Calculated properties

ωB97M-V//ωB97X-D3(BJ) predicts that gaseous InH2(iPr) (name: dihydrido(isopropyl)indium) (remark: not checked against measurements) has an IP_vert of 8.84 eV, an adiabatic ionization energy of 7.79 eV, an EA_v of 0.13 eV, an EA_ad of 0.50 eV and a VDE (anion) of 1.14 eV.
r²SCAN on r²SCAN+rVV10 geometries predicts that a C atom (in C2H6N; bonded to 3 H and N; one of 4 alike) of reacted Sn(NMe2)4 (split into C4H12N2Sn (on Mo) and 2 × C2H6N (on Mo)) on uncovered (110) face of molybdenum (surface concentration Γ = 0.89 nm⁻²) (remark: other products may be lower) has a net Bader charge of the carbon atom in the ground state of 0.38 e, a QTAIM charge of C in the presence of the core hole, including the hole's charge of -0.77 e, a number of electrons gained by the adsorbate on core-hole formation from Bader analysis, which overestimates the charge transfer of 0.64 and a range of initial-state C 1s core-level shifts among like atoms (max − min) of 0.25 eV.
ωB97M-V//r²SCAN+rVV10 predicts that the reaction Ru(tmm)(CO)3 → Ru(tmm)(CO)2* + CO (Ru(tmm)(CO)3 = tricarbonyl(trimethylenemethane)ruthenium) at a full inhibitor layer of 3-hexyne (bound by hexyne + H* → C6H11*; 2.5 per nm²) on amorphous HfO$_2$ with 6.7×10¹⁴ OH/cm² (1.19 nm² surface unit cell) (remark: not checked against measurements; one patch of a glass that a learned potential made; the separated products may be too high) has a reaction energy from the separated reactants to the separated products of 1.77 eV.
RPBE//rev-vdW-DF2 gives CH$_2$CCH(ads) on W(110) (remark: the same calculation in rev-vdW-DF2 missed its lab check) an E$_{form}$ using CH$_4$ gas and H$_2$ gas as references of 2.26 eV.
GGA-PBEsol predicts that atomic chlorine adsorbed on the (111) surface of copper in Fm$\bar{3}$m, no. 225 (unreconstructed stepped (332) surface, 11.7 Å wide terraces, close-packed B steps with triangular microfacets, Cl adsorbed in fcc hollows at the terrace center every 7.6 Å parallel to the step, each bound to 3 terrace Cu) has a height relative to the unrelaxed terrace of 1.78 angstrom and a minimum Cl-Cu distance of 2.33 angstrom.
r²SCAN predicts that amorphous W64B20N16 (without spin) (remark: not checked against measurements; a learned potential made the glass; rough, from one cell) has a bulk modulus of 290 GPa.
transition-state theory on rev-vdW-DF2//r²SCAN+rVV10 gives MoCl5 adsorbed on a full inhibitor layer of pyridine (bound by pyridine → C5H4N* + ½ H2; 4.5 per nm²) on clean (100) surface of TiN (1.78 nm² surface unit cell) (remark: not checked against measurements; each molecule is taken to wait as the bound ion; its electronic state is in doubt; the adsorbed precursor is ionized, so this holds only at about one per cell; with estimated vibrations) an Arrhenius activation energy of molecular desorption at 400 °C of 1.82 eV, a 250 °C rate constant for desorption as the intact molecule, as log10(k/s⁻¹) of -0.7, a 400 °C rate constant for desorption as the intact molecule, as log10(k/s⁻¹) of 3.2 and a 550 °C rate constant for desorption as the intact molecule, as log10(k/s⁻¹) of 5.7.
RPBE + harmonic transition-state theory on rescaled r²SCAN geometries and vibrations gives an extra F atom in amorphous WN (mean over cells, no tunneling) (remark: not checked against measurements; a cell of the glass isn't fully settled; for H in metallic glasses such barriers are mostly above the measured ones; a learned potential made the glass; may be off by several orders of magnitude) a log₁₀[D(25 °C)/(m²/s)] of -50.2, a log₁₀[D(100 °C)/(m²/s)] of -41.4 and a log₁₀[D(400 °C)/(m²/s)] of -26.0.